Calculated properties

formula  symmetry  system  functional  remark  result
clean Si(100)-p(2×2) with buckled dimers  -  Si atom (bonded to 4 I) of intact adsorbed SiI4, coverage 0.85 per nm²  r2SCAN on r2SCAN+rVV10 geometries  at best metastable, as a reacted form is lower; less sure, as electrons probably drifted into a level that the hole pulls down  Bader charge of Si (with the core hole, counting its charge) 0.34 e; adsorbate's gain of Bader electrons with the core hole (which overstates the charge transfer) 0.63
4H-SiC  -  H–Cl complex (H_i–Cl_C), 4H polytype, charge 0, on the C site with 4 Si at 1.88 to 1.90 Å, atom: Si with 3 C at 1.85 Å and 3 Si at 2.48 to 2.50 Å, 2.6 Å from the defect  DFT (r2SCAN)  -  Bader charge of Si (ground state) 1.96 e; change in the Bader charge of Si (from the perfect crystal) -0.78 e
dried amorphous SiO2, with strained, exposed Si and 1.4 free OH per nm²  -  surface Si atom (bonded to 4 O, and to N of the adsorbate; 1.4 Å below the adsorbate-free surface's top heavy atom) beside intact adsorbed trimethyl(pyrrolidino)silane, coverage 0.69 per nm²  r2SCAN on r2SCAN+rVV10 geometries  one small patch, and a learned potential made the glass; the surface is metastable, as it has a lower form  Bader charge of Si (ground state) 3.20 e; Bader charge of Si (with the core hole, counting its charge) 3.21 e
Si0.5Ge0.5(100)-(2×1), with one H on each dimer atom  -  surface Si atom (bonded to 3 Ge, and to Hf of the adsorbate; 0.2 Å above the adsorbate-free surface's top heavy atom) beside the adsorbed product of the step Si-H* + Hf(NEtMe)4 → Si-Hf(NEtMe)3* + HNEtMe, coverage 0.82 per nm²  r2SCAN on r2SCAN+rVV10 geometries  one random arrangement of the alloy; the product may have lower forms  Bader charge of Si (ground state) -0.04 e; Bader charge of Si (with the core hole, counting its charge) -0.76 e
clean (010)-oriented NiSi surface (Pnma convention, b shorter than a and c)  -  surface Si atom (bonded to 4 Ni and Si, and to Si of the adsorbate; 0.2 Å above the adsorbate-free surface's top heavy atom; one of 2 alike) beside reacted SiF2 (split into FSi (on Ni and Si) and F (on Si)), coverage 0.89 per nm²  r2SCAN on r2SCAN+rVV10 geometries  the thin slab distorts; the surface is metastable, as it has a lower form; other products may be lower  Bader charge of Si (ground state) 0.20 e; Bader charge of Si (with the core hole, counting its charge) -0.67 e; range of the initial-state Si 2p3/2 shifts over the like atoms (highest less lowest) 0.05 eV
bare β-Si3N4(10-10)  -  surface Si atom (bonded to 3 N; 0.1 Å below the surface's top heavy atom; one of 3 alike)  r2SCAN on r2SCAN+rVV10 geometries  -  Bader charge of Si (ground state) 2.98 e; Bader charge of Si (with the core hole, counting its charge) 2.87 e
Si2N2O  Cmc21, orthorhombic  vacancy on the N sublattice (VN), charge -1  DFT (r2SCAN)  the vacancy's electrons may be shared out unevenly  Bader charge of Si (one atom 3.5 Å from the defect's centre) 3.12 e; Bader charge of O (one atom 3.5 Å from the defect's centre) -1.64 e
clean CoSi2(111) surface with Si–Co–Si trilayer termination  -  surface Si atom (bonded to 3 Co and 3 Si, and to Si of the adsorbate; level with the adsorbate-free surface's top heavy atom; one of 2 alike) beside reacted SiH2I2 (split into SiH2 (on Co and Si) and 2 × I (on Co and Si)), coverage 0.91 per nm²  r2SCAN on r2SCAN+rVV10 geometries  other products may be lower  Bader charge of Si (ground state) 0.52 e; Bader charge of Si (with the core hole, counting its charge) -0.47 e
an extra Si atom in amorphous Ti47N33O20  -  relaxed from the largest voids, mean over sites  DFT (r2SCAN)  a learned potential made the glass  Bader charge of Si (at rest) 1.72 e; Bader volume of Si (at rest) 10.2 Å³; magnetic moment of Si (at rest) 0.0 μB; distance from Si to its nearest atom (at rest) 1.70 Å
Ir(111), with a quarter layer of O in fcc hollows (2×2)  -  Si atom (in SiH2; bonded to 2 H, and to O and Ir of the surface) of reacted SiH4 (split into SiH2 (on Ir and O) and 2 × H (on Ir)), coverage 0.98 per nm²  r2SCAN on r2SCAN+rVV10 geometries  other products may be lower  Bader charge of Si (ground state) 2.62 e; Bader charge of Si (with the core hole, counting its charge) 1.74 e; adsorbate's gain of Bader electrons with the core hole (which overstates the charge transfer) 1.20
TiSi2(001) (Strukturbericht C54, clean surface)  -  Si atom (in Cl2Si2; bonded to Cl and Si, and to 2 Si and 2 Ti of the surface; one of 2 alike) of reacted Si2Cl6 (split into Cl2Si2 (on Si and Ti), 3 × Cl (on Ti) and Cl (on Si and Ti)), coverage 0.64 per nm²  r2SCAN on r2SCAN+rVV10 geometries  the thin slab distorts; the surface is metastable, as it has a lower form; other products may be lower  Bader charge of Si (ground state) 0.37 e; Bader charge of Si (with the core hole, counting its charge) -0.51 e; adsorbate's gain of Bader electrons with the core hole (which overstates the charge transfer) 1.34; range of the initial-state Si 2p3/2 shifts over the like atoms (highest less lowest) 0.08 eV
hydroxylated α-Al2O3(0001) (15.3 bridging OH/nm²)  -  Si atom (in C4H12NSi; bonded to 2 H and N, and to O of the surface) of the adsorbed product of the step O-H* + SiH2(NHtBu)2 → O-SiH2(NHtBu)* + tBuNH2, coverage 0.73 per nm²  r2SCAN on r2SCAN+rVV10 geometries  the product may have lower forms  Bader charge of Si (ground state) 2.92 e; Bader charge of Si (with the core hole, counting its charge) 2.57 e; adsorbate's gain of Bader electrons with the core hole (which overstates the charge transfer) 0.28
bare Rh(111)  -  Si atom (bonded to 2 N and 2 C) of intact adsorbed SiMe2(NMe2)2, coverage 1.01 per nm²  r2SCAN on r2SCAN+rVV10 geometries  -  Bader charge of Si (ground state) 2.89 e
TaC  Fm-3m, cubic  substitutional Si on the C site (SiC)  DFT (r2SCAN)  -  Bader charge of Si -1.06 e; magnetic moment of Si 0.0 μB; relaxation volume 11.2 Å³; shortest Si-Ta distance 2.41 Å
pristine Ru(0001)  -  Si atom (in C2H6ClSi; bonded to 2 C and Cl, and to 2 Ru of the surface) of reacted SiMe2Cl2 (split into C2H6ClSi (on Ru) and Cl (on Ru)), coverage 0.99 per nm²  r2SCAN on r2SCAN+rVV10 geometries  other products may be lower  Bader charge of Si (ground state) 2.08 e; Bader charge of Si (with the core hole, counting its charge) 1.14 e; adsorbate's gain of Bader electrons with the core hole (which overstates the charge transfer) 1.12